amorphous In-Ga-Zn-O (In:Ga:Zn = 4:2:3), O atom (bonded to 3 In and 1 Zn; 3.03 Å from the defect) at an O vacancy holding one H (charge -1; as H on metal; the missing O was bonded to 2 In and 2 Ga; nearest metals In at 1.5 Å, Zn at 1.7 Å, In at 2.3 Å, Ga at 2.8 Å and Ga at 3.7 Å) by HSE06 on r2SCAN geometries (remark: such values missed their lab check; a learned potential made the glass; metals trap two of the electrons, and in HSE06 such forms are almost never as stable as charge +1; the sign means little, as η is near 1) -> quadrupole coupling C_Q of ¹⁷O -1.92 MHz
amorphous InGaZnO4 cooled from the melt at 270 K/ps, O atom (bonded to 2 In and 1 Zn; 2.98 Å from the defect) at an O vacancy holding one H (charge -1; as H on metal; the missing O was bonded to 1 In and 3 Zn; nearest metals In at 1.6 Å, In at 1.8 Å, Zn at 2.0 Å, Zn at 3.6 Å and In at 3.9 Å) by LAK on r2SCAN geometries (remark: such values missed their lab check; a learned potential made the glass; metals trap two of the electrons, and in HSE06 such forms are almost never as stable as charge +1; includes a lasting rearrangement of the glass) -> quadrupole coupling C_Q of ¹⁷O 3.49 MHz
amorphous In-Ga-Zn-O (In:Ga:Zn = 3:2:1), O atom (bonded to 4 In at 2.06 to 2.18 Å), melt-quench model no. 1, without defects by HSE06 on r2SCAN geometries (remark: such values missed their lab check; a learned potential made the glass) -> quadrupole coupling C_Q of ¹⁷O -2.18 MHz
amorphous In-Ga-Zn-O (In:Ga:Zn = 3:1:2), O atom (bonded to 3 In and 1 Ga at 2.13 to 2.38 Å), melt-quench model no. 2, without defects by HSE06 on r2SCAN geometries (remark: such values missed their lab check; a learned potential made the glass) -> quadrupole coupling C_Q of ¹⁷O 3.60 MHz
amorphous In-Ga-Zn-O (In:Ga:Zn = 1:1:4), O atom (bonded to 1 Ga and 2 Zn; 2.69 Å from the defect) at an O vacancy holding two H (charge 0; as two H on metals; the missing O was bonded to 1 In and 3 Zn; nearest metals Zn at 1.9 Å, Zn at 2.1 Å, Zn at 2.3 Å, In at 2.6 Å and Zn at 3.1 Å) by HSE06 on r2SCAN geometries (remark: such values missed their lab check; a learned potential made the glass) -> quadrupole coupling C_Q of ¹⁷O 5.36 MHz
indium zinc oxide (amorphous, 1 In per 3 Zn), O atom (bonded to 4 Zn; 2.95 Å from the defect) at an O vacancy holding one H (charge +1; as H on metal; the missing O was bonded to 1 In and 3 Zn; nearest metals Zn at 1.9 Å, Zn at 2.0 Å, In at 2.3 Å, Zn at 2.4 Å and Zn at 3.1 Å) by HSE06 on r2SCAN geometries (remark: such values missed their lab check; a learned potential made the glass) -> quadrupole coupling C_Q of ¹⁷O -1.90 MHz
amorphous In-Ga-Zn oxide (In:Ga:Zn = 5:1:3), O atom (bonded to 3 In and 1 Zn; 3.06 Å from the defect) at interstitial H (charge +1; as a hydroxyl; nearest metals Zn at 2.4 Å, In at 2.7 Å, Ga at 2.8 Å, In at 2.8 Å and Zn at 3.0 Å) by DFT (r2SCAN) (remark: such values missed their lab check; a learned potential made the glass) -> quadrupole coupling C_Q of ¹⁷O -2.34 MHz, field-gradient asymmetry η 0.38
amorphous In-Ga-Zn-O (In:Ga:Zn = 1:1:2), O atom (bonded to 1 In and 2 Zn; to 1 In and 3 Zn without the defect; 2.52 Å from the defect) at an O vacancy holding one H (charge +1; as H on metal; the missing O was bonded to 2 In and 2 Zn; nearest metals In at 1.9 Å, Zn at 2.5 Å, In at 2.6 Å, Zn at 3.0 Å and Zn at 3.4 Å) by DFT (r2SCAN) (remark: such values missed their lab check; a learned potential made the glass) -> quadrupole coupling C_Q of ¹⁷O 3.79 MHz, field-gradient asymmetry η 0.71
indium gallium oxide (amorphous, 3 In per 1 Ga), O atom (bonded to 3 In; 3.87 Å from the defect) at interstitial H (charge +1; as a hydroxyl; nearest metals In at 2.5 Å, In at 2.6 Å, In at 2.8 Å, In at 2.9 Å and In at 2.9 Å) by DFT (r2SCAN) (remark: such values missed their lab check; a learned potential made the glass) -> quadrupole coupling C_Q of ¹⁷O 5.97 MHz, field-gradient asymmetry η 0.10
amorphous In-Ga-Zn-O (In:Ga:Zn = 1:3:6), O atom (bonded to 2 In and 2 Zn; 3.88 Å from the defect) at an O vacancy holding one H (charge +1; as H on metal; the missing O was bonded to 1 In and 2 Zn; nearest metals Zn at 1.9 Å, In at 2.1 Å, Zn at 2.4 Å, Zn at 3.0 Å and Zn at 3.0 Å) by DFT (r2SCAN) (remark: such values missed their lab check; a learned potential made the glass; the sign means little, as η is near 1) -> quadrupole coupling C_Q of ¹⁷O -2.24 MHz, field-gradient asymmetry η 1
indium zinc oxide (amorphous, 1 In per 1 Zn), O atom (bonded to 1 In and 3 Zn at 1.98 to 2.11 Å), melt-quench model no. 3, without defects by HSE06 on r2SCAN geometries (remark: such values missed their lab check; a learned potential made the glass; the sign means little, as η is near 1) -> quadrupole coupling C_Q of ¹⁷O -2.47 MHz
amorphous In-Ga-Zn oxide (In:Ga:Zn = 1:3:2), O atom (bonded to 1 In and 2 Ga at 1.82 to 2.17 Å), defect-free, quenched sample 5 by DFT (r2SCAN) (remark: such values missed their lab check; a learned potential made the glass) -> quadrupole coupling C_Q of ¹⁷O 4.40 MHz, field-gradient asymmetry η 0.77
amorphous In-Ga-Zn-O (In:Ga:Zn = 1:2:1), O atom (bonded to 2 In and 1 Ga at 1.82 to 2.16 Å), melt-quench model no. 1, without defects by LAK on r2SCAN geometries (remark: such values missed their lab check; a learned potential made the glass) -> quadrupole coupling C_Q of ¹⁷O 4.42 MHz
amorphous In-Ga-Zn oxide (In:Ga:Zn = 10:1:1), O atom (bonded to 3 In and 1 Zn; 3.24 Å from the defect) at an O vacancy holding one H (charge -1; as H on metal; the missing O was bonded to 4 In; nearest metals In at 2.2 Å, In at 2.4 Å, In at 2.5 Å, In at 2.6 Å and In at 2.6 Å) by DFT (r2SCAN) (remark: such values missed their lab check; a learned potential made the glass; it may ionize in a larger cell; metals trap two of the electrons, and in HSE06 such forms are almost never as stable as charge +1; the sign means little, as η is near 1) -> quadrupole coupling C_Q of ¹⁷O 2.14 MHz, field-gradient asymmetry η 0.97
amorphous Ga-Zn oxide (Ga:Zn = 2:1), O atom (bonded to 3 Ga at 1.86 to 1.92 Å) (the 3rd highest in coupling of 3 such), defect-free, quenched sample 1 by DFT (r2SCAN) (remark: such values missed their lab check; a learned potential made the glass) -> quadrupole coupling C_Q of ¹⁷O 5.17 MHz, field-gradient asymmetry η 0.35
amorphous In-Ga-Zn oxide (In:Ga:Zn = 2:1:1), O atom (bonded to 2 In, 1 Ga and 1 Zn; to 2 In and 1 Ga without the defect; 3.88 Å from the defect) at an O vacancy (charge 0; the missing O was bonded to 1 In, 1 Ga and 1 Zn; nearest metals Ga at 1.5 Å, In at 1.7 Å, Zn at 2.0 Å, Ga at 3.1 Å and Zn at 3.5 Å) by HSE06 on r2SCAN geometries (remark: such values missed their lab check; a learned potential made the glass) -> quadrupole coupling C_Q of ¹⁷O 4.10 MHz
glassy Ga2O3, O atom (bonded to 3 Ga; 3.57 Å from the defect) at interstitial H (charge -1; as a hydroxyl; nearest metals Ga at 2.4 Å, Ga at 2.5 Å, Ga at 2.5 Å, Ga at 2.6 Å and Ga at 2.7 Å) by LAK on r2SCAN geometries (remark: such values missed their lab check; a learned potential made the glass; metals trap two of the electrons, and in HSE06 such forms are almost never as stable as charge +1; includes a lasting rearrangement of the glass) -> quadrupole coupling C_Q of ¹⁷O 4.67 MHz
amorphous In-Ga-Zn-O (In:Ga:Zn = 3:1:1), O atom (bonded to 3 In and 1 Zn at 2.02 to 2.22 Å), melt-quench model no. 3, without defects by DFT (r2SCAN) (remark: such values missed their lab check; a learned potential made the glass) -> quadrupole coupling C_Q of ¹⁷O 2.18 MHz, field-gradient asymmetry η 0.66
amorphous In-Zn oxide (In:Zn = 1:2), O atom (bonded to 3 In and 1 Zn at 2.04 to 2.25 Å), defect-free, quenched sample 1 by HSE06 on r2SCAN geometries (remark: such values missed their lab check; a learned potential made the glass) -> quadrupole coupling C_Q of ¹⁷O -2.78 MHz
amorphous In-Ga-Zn-O (In:Ga:Zn = 2:1:2), O atom (bonded to 2 In and 1 Zn; 3.67 Å from the defect) at interstitial H (charge -1; as a hydroxyl; nearest metals Zn at 2.3 Å, Zn at 2.4 Å, In at 2.5 Å, In at 2.7 Å and In at 3.3 Å) by HSE06 on r2SCAN geometries (remark: such values missed their lab check; a learned potential made the glass; metals trap two of the electrons, and in HSE06 such forms are almost never as stable as charge +1; includes a lasting rearrangement of the glass) -> quadrupole coupling C_Q of ¹⁷O 3.72 MHz
amorphous In-Ga-Zn-O (In:Ga:Zn = 4:1:1), O atom (bonded to 2 In and 2 Ga; 3.42 Å from the defect) at an O vacancy (charge +2; the missing O was bonded to 3 In and 1 Ga; nearest metals Ga at 2.1 Å, In at 2.5 Å, In at 2.5 Å, In at 2.6 Å and Zn at 2.8 Å) by LAK on r2SCAN geometries (remark: such values missed their lab check; a learned potential made the glass) -> quadrupole coupling C_Q of ¹⁷O 3.21 MHz
amorphous In-Ga-Zn-O (In:Ga:Zn = 1:4:1), O atom (bonded to 2 In and 1 Zn at 1.97 to 2.15 Å), melt-quench model no. 1, without defects by DFT (r2SCAN) (remark: such values missed their lab check; a learned potential made the glass; the sign means little, as η is near 1) -> quadrupole coupling C_Q of ¹⁷O -3.91 MHz, field-gradient asymmetry η 1
gallium zinc oxide (amorphous, 1 Ga per 2 Zn), O atom (bonded to 1 Ga and 2 Zn; to 1 Ga and 3 Zn without the defect; 2.85 Å from the defect) at an O vacancy (charge +2; the missing O was bonded to 1 Ga and 2 Zn; nearest metals Zn at 2.5 Å, Zn at 2.5 Å, Ga at 2.9 Å, Ga at 3.1 Å and Ga at 3.4 Å) by LAK on r2SCAN geometries (remark: such values missed their lab check; a learned potential made the glass; includes a lasting rearrangement of the glass) -> quadrupole coupling C_Q of ¹⁷O 5.77 MHz
glassy In2O3, O atom (bonded to 3 In; 3.10 Å from the defect) at an O vacancy (charge 0; the missing O was bonded to 3 In; nearest metals In at 1.7 Å, In at 2.0 Å, In at 2.6 Å, In at 3.8 Å and In at 3.8 Å) by HSE06 on r2SCAN geometries (remark: such values missed their lab check; a learned potential made the glass; it may ionize in a larger cell) -> quadrupole coupling C_Q of ¹⁷O 4.63 MHz
amorphous In-Ga-Zn-O (In:Ga:Zn = 2:3:1), O atom (bonded to 1 In and 2 Ga; 1.77 Å from the defect) at interstitial H (charge -1; as a hydroxyl; nearest metals Ga at 2.4 Å, In at 2.6 Å, Ga at 2.6 Å, In at 3.0 Å and Zn at 3.1 Å) by DFT (r2SCAN) (remark: such values missed their lab check; a learned potential made the glass; metals trap two of the electrons, and in HSE06 such forms are almost never as stable as charge +1) -> quadrupole coupling C_Q of ¹⁷O -3.27 MHz, field-gradient asymmetry η 0.83
indium gallium oxide (amorphous, 1 In per 1 Ga), O atom (neighbours Ga at 1.87 Å (which has 4 O), In at 2.04 Å (4 O), In at 2.20 Å (4 O); 2.53 Å from the defect) at an O vacancy (charge 0; the missing O was bonded to 3 In; nearest metals In at 1.8 Å, In at 2.0 Å, In at 2.0 Å, Ga at 3.2 Å and In at 3.6 Å) by HSE06 on r2SCAN geometries (remark: such values missed their lab check; a learned potential made the glass) -> quadrupole coupling C_Q of ¹⁷O 6.12 MHz, field-gradient asymmetry η 0.14